Computed values

At the HSE06-D3(BJ)//r2SCAN+rVV10 level, the reaction O-Hf(NMe2)3* + H2O → O-Hf(NMe2)2(OH)* + HNMe2 (co-reactant's ligand exchange; following O-H* + Hf(NMe2)4 → O-Hf(NMe2)3* + HNMe2; the grafted Hf is bonded to one O and one OH of the surface) on amorphous Ta2O5 with 4.7 OH per nm² (1.27 nm² cell) (remark: r2SCAN+rVV10 missed its lab check on barriers; a barrierless path may exist; a lower path may exist; one patch of a glass that a learned potential made; the starting surface has a lower form) shows a ΔE‡ (from the adsorbed state) of 0.02 eV and an apparent activation energy (TS relative to the separated reactants) of -0.64 eV.
According to ωB97M-V/C-PCM//B3LYP-D4, the aqueous cleavage of the Ti-O bond of Ti(OH)3-OTi(OH)3 (a cluster model of TiO2) by HF2⁻ (no further explicit waters, etchant at 1 mol/L, a path on which the metal first binds the new group) (remark: this method missed its lab check; the change with temperature is unreliable; the metal has fewer neighbors than in many solids, so may react far more easily than its film; the metal may hold too few waters; with so few waters the barrier may be far off; ωB97M-V's barriers on metals are below measured ones; forms with a further bridge, which can be much lower, were left out) has a base-10 logarithm of the per-bond Eyring rate in s⁻¹ at 80 °C and an etchant concentration of 1 mol L⁻¹ of 5.0.
According to DD-PBE0 on HSE06 geometries, Re on Ti's site in tetragonal SrTiO3 (space group I4/mcm) (charge +2, spin 1/2, about C1 symmetry, nucleus: Sr with 12 O at 2.64 to 2.94 Å, 3.43 Å from the atom with the most spin) (remark: some of the distortion may be the host's own) has a ⁸⁷Sr quadrupolar coupling constant C_Q of 9.12 MHz and an atomic spin population (Voronoi partitioning) of 0.001 electrons.
At the rev-vdW-DF2 level, Pt3 cluster adsorbed on monolayer MoSe₂ (lowest-energy geometry found, no chemical reaction with the support) (remark: the same calculation in r2SCAN+rVV10 missed its lab check; the program warned about an electronic state) shows an average binding energy per atom of the supported cluster, free-atom reference (positive = bound) of 3.52 eV.
At the HSE06+D3(BJ) level, a V_S–Cl complex near the a-Al₂O₃/1L-MoS₂ interface (within 1L MoS₂, 1.5 Å away from interface no. 1) (remark: one site in one model; a broken-symmetry spin state) shows a total spin magnetisation in charge state -2 of 1 Bohr magnetons, a nearest-neighbour distance of the Cl atom (Cl–Mo), q = -2 of 2.520 Å, an intrinsic atomic orbital charge, Cl atom, q = -2 of -0.42 e and a Hirshfeld spin population of the most spin-polarized atom, Mo, charge state -2 of 0.79 Bohr magnetons.
According to RPBE on r2SCAN geometries, migration of the Fe interstitial in Hf (space group P6₃/mmc) (remark: not checked against measurements; activation energies built on it missed their lab check) has an energy barrier for migration parallel to [001] of 0.19 eV and an activation energy for migration in three dimensions of 0.39 eV.
According to r2SCAN with semicore states, an O atom (bonded to 3 In and 1 Zn at 1.99 to 2.35 Å) in amorphous 5:1:3 indium-gallium-zinc oxide (non-defective cell, melt-quench realization 6) (remark: such values missed their lab check; a learned potential made the glass) has an electric quadrupole coupling constant C_Q of the O-17 nucleus of 2.96 MHz.
At the harmonic transition-state theory on r2SCAN+rVV10//rev-vdW-DF2 level, the reaction Ru(chd)(CO)3* → Ru(cyclo[CH2CHCHCHCHCH])(CO)3* + H* on Al-terminated RuAl(100) precovered with 16.1 H per nm² (1.61 nm² cell, chd: 1,3-cyclohexadiene) (remark: the same calculation in rev-vdW-DF2 missed its lab check on clean surfaces' barriers; any barrier to entering the layer is left out; may be too fast, as any rise to the separated fragments isn't counted) shows a log₁₀ of the reaction probability per gas-surface collision at 300 °C, without blocking by the layer of 0.0.